According to HSE06 (partly with r2SCAN force constants) + T-matrix and Boltzmann transport, a Si-on-Ga substitution in beta-gallia (tetrahedrally coordinated Ga site, charge state +1, free-carrier scattering neglected, defect concentration 1 × 10²⁰ cm⁻³) (remark: the same calculation in r2SCAN missed its lab check on dopants that give free carriers; the defect's scattering is probably a little low) has a mean defect scattering rate of 1.5 THz phonons of 2.1 ns⁻¹, a mean defect scattering rate of 2 THz phonons of 18 ns⁻¹, a mean defect scattering rate of 3 THz phonons of 58 ns⁻¹, a mean defect scattering rate of 4 THz phonons of 64 ns⁻¹ and a mean defect scattering rate of 6 THz phonons of 63 ns⁻¹.
According to PBEsol (partly with r2SCAN force constants) + T-matrix and Boltzmann transport, a Fe-on-Si substitution in 3C-carborundum in F4̄3m (neutral, defect concentration 1 × 10²⁰ cm⁻³) (remark: the same calculation in r2SCAN missed its lab check; from a small supercell, whose images affect the defect strongly) has a mean defect scattering rate of 2 THz phonons of 0.13 ns⁻¹, a mean defect scattering rate of 3 THz phonons of 0.79 ns⁻¹, a mean defect scattering rate of 4 THz phonons of 3.6 ns⁻¹, a mean defect scattering rate of 6 THz phonons of 100 ns⁻¹, a mean defect scattering rate of 8 THz phonons of 110 ns⁻¹ and a mean defect scattering rate of 12 THz phonons of 70 ns⁻¹.
According to HSE06 (partly with r2SCAN force constants) + T-matrix and Boltzmann transport, an In-on-Hf substitution in baddeleyite-type hafnium dioxide (defects of charge -1 at 1 × 10²⁰ cm⁻³, no scattering by free electrons or holes) (remark: the same calculation in r2SCAN missed its lab check on dopants that give free carriers; the defect's scattering is probably a little low; the host's anharmonic force constants fit less well than usual) has a mean defect scattering rate of 1.5 THz phonons of 1.0 ns⁻¹, a mean defect scattering rate of 2 THz phonons of 3.3 ns⁻¹, a mean defect scattering rate of 3 THz phonons of 13 ns⁻¹, a mean defect scattering rate of 4 THz phonons of 22 ns⁻¹, a mean defect scattering rate of 6 THz phonons of 17 ns⁻¹ and a mean defect scattering rate of 8 THz phonons of 46 ns⁻¹.
At the r2SCAN + T-matrix and Boltzmann transport level, a Si-on-N substitution in zinc-blende boron nitride (charge state +2, 3 unpaired electrons, free-carrier scattering neglected, defect concentration 1 × 10²⁰ cm⁻³) (remark: this method missed its lab check on dopants that give free carriers; the defect's scattering is probably a little low; leaves out scattering by the defect's spin or reorientation) shows a mean defect scattering rate of 3 THz phonons of 0.14 ns⁻¹, a mean defect scattering rate of 4 THz phonons of 0.48 ns⁻¹, a mean defect scattering rate of 6 THz phonons of 3.3 ns⁻¹, a mean defect scattering rate of 8 THz phonons of 29 ns⁻¹, a mean defect scattering rate of 12 THz phonons of 110 ns⁻¹ and a mean defect scattering rate of 16 THz phonons of 150 ns⁻¹.
At the HSE06 (partly with r2SCAN force constants) + T-matrix and Boltzmann transport level, a C-on-Si substitution in β-trisilicon tetranitride (neutral, defect concentration 1 × 10²⁰ cm⁻³) (remark: the same calculation in r2SCAN missed its lab check; this method makes the pure crystal's conductivity far too high) shows a mean defect scattering rate of 2 THz phonons of 0.15 ns⁻¹, a mean defect scattering rate of 3 THz phonons of 1.4 ns⁻¹, a mean defect scattering rate of 4 THz phonons of 2.8 ns⁻¹, a mean defect scattering rate of 6 THz phonons of 13 ns⁻¹, a mean defect scattering rate of 8 THz phonons of 42 ns⁻¹ and a mean defect scattering rate of 12 THz phonons of 76 ns⁻¹.
According to PBEsol (partly with r2SCAN force constants) + T-matrix and Boltzmann transport, a B-on-Ga substitution in wurtzite gallium mononitride (neutral, defect concentration 1 × 10²⁰ cm⁻³) (remark: the same calculation in r2SCAN missed its lab check; from a small supercell, whose images affect the defect strongly) has a mean defect scattering rate of 1 THz phonons of 0.053 ns⁻¹, a mean defect scattering rate of 1.5 THz phonons of 0.26 ns⁻¹, a mean defect scattering rate of 2 THz phonons of 0.82 ns⁻¹, a mean defect scattering rate of 3 THz phonons of 4.0 ns⁻¹, a mean defect scattering rate of 4 THz phonons of 15 ns⁻¹ and a mean defect scattering rate of 6 THz phonons of 56 ns⁻¹.
According to r2SCAN + T-matrix and Boltzmann transport, Si on B's site in zinc-blende BP in F-43m (charge +1, no free-carrier scattering, 1e20 defects/cm³) (remark: this method missed its lab check on dopants that give free carriers) has a mean defect scattering rate of 1.5 THz phonons of 0.020 ns⁻¹, a mean defect scattering rate of 2 THz phonons of 0.064 ns⁻¹, a mean defect scattering rate of 3 THz phonons of 0.37 ns⁻¹, a mean defect scattering rate of 4 THz phonons of 1.5 ns⁻¹, a mean defect scattering rate of 6 THz phonons of 33 ns⁻¹ and a mean defect scattering rate of 8 THz phonons of 100 ns⁻¹.
According to r2SCAN + T-matrix and Boltzmann transport, a Gd-on-In substitution in ZB indium monophosphide (neutral, defect concentration 1 × 10²⁰ cm⁻³) (remark: this method missed its lab check) has a mean defect scattering rate of 0.5 THz phonons of 0.14 ns⁻¹, a mean defect scattering rate of 1 THz phonons of 4.3 ns⁻¹, a mean defect scattering rate of 1.5 THz phonons of 97 ns⁻¹, a mean defect scattering rate of 2 THz phonons of 49 ns⁻¹ and a mean defect scattering rate of 3 THz phonons of 21 ns⁻¹.
According to PBEsol (partly with r2SCAN force constants) + T-matrix and Boltzmann transport, a Li-on-Al substitution in zinc-blende aluminium arsenide in F4̄3m (defects of charge -2 at 1 × 10²⁰ cm⁻³, no scattering by free electrons or holes) (remark: the same calculation in r2SCAN missed its lab check on dopants that give free carriers; the defect's scattering is probably a little low; the change in the bonds probably reaches beyond the atoms calculated) has a mean defect scattering rate of 0.5 THz phonons of 0.039 ns⁻¹, a mean defect scattering rate of 1 THz phonons of 0.75 ns⁻¹, a mean defect scattering rate of 1.5 THz phonons of 6.6 ns⁻¹, a mean defect scattering rate of 2 THz phonons of 71 ns⁻¹, a mean defect scattering rate of 3 THz phonons of 59 ns⁻¹ and a mean defect scattering rate of 4 THz phonons of 68 ns⁻¹.
According to HSE06 (partly with r2SCAN force constants) + T-matrix and Boltzmann transport, an Er-on-Ga substitution in IGZO (ZnInGaO₄) in R3m (ordered cell, neutral defect density 1e20 cm⁻³) (remark: the same calculation in r2SCAN missed its lab check; the real, disordered material conducts heat much less well) has a mean defect scattering rate of 0.5 THz phonons of 0.014 ns⁻¹, a mean defect scattering rate of 1 THz phonons of 0.28 ns⁻¹, a mean defect scattering rate of 1.5 THz phonons of 2.3 ns⁻¹, a mean defect scattering rate of 2 THz phonons of 16 ns⁻¹, a mean defect scattering rate of 3 THz phonons of 54 ns⁻¹ and a mean defect scattering rate of 4 THz phonons of 36 ns⁻¹.
At the HSE06 (partly with r2SCAN force constants) + T-matrix and Boltzmann transport level, a substitutional Sb impurity in cubic diamond (carbon) (1 × 10²⁰ cm⁻³ neutral defects, each with 1 unpaired spin) (remark: the same calculation in r2SCAN missed its lab check; leaves out scattering by the defect's spin or reorientation; rough, as its electronic state depends on the k-points; the force constants are rough) shows a mean defect scattering rate of 4 THz phonons of 14 ns⁻¹, a mean defect scattering rate of 6 THz phonons of 910 ns⁻¹, a mean defect scattering rate of 8 THz phonons of 140 ns⁻¹, a mean defect scattering rate of 12 THz phonons of 86 ns⁻¹, a mean defect scattering rate of 16 THz phonons of 160 ns⁻¹ and a mean defect scattering rate of 24 THz phonons of 140 ns⁻¹.
At the r2SCAN + T-matrix and Boltzmann transport level, interstitial O in wurtzite aluminium nitride in P6₃mc (defect charge +1, spin moment 1 μB, 1×10²⁰ defects per cm³, phonon-electron scattering not included) (remark: this method missed its lab check on dopants that give free carriers; the defect's scattering is probably a little low; leaves out scattering by the defect's spin or reorientation) shows a mean defect scattering rate of 2 THz phonons of 0.34 ns⁻¹, a mean defect scattering rate of 3 THz phonons of 2.2 ns⁻¹, a mean defect scattering rate of 4 THz phonons of 11 ns⁻¹, a mean defect scattering rate of 6 THz phonons of 180 ns⁻¹, a mean defect scattering rate of 8 THz phonons of 120 ns⁻¹ and a mean defect scattering rate of 12 THz phonons of 66 ns⁻¹.